Calculated properties

LDA gives monoclinic Sr2GaP2O8F2 [P21/c] (-0.75% biaxial strain in the (001) plane) a computed energy gap of 0.0 eV.
PBEsol predicts that monoclinic Sr2BiNbO6 [C2/m] has a computed energy gap of 1.9 eV.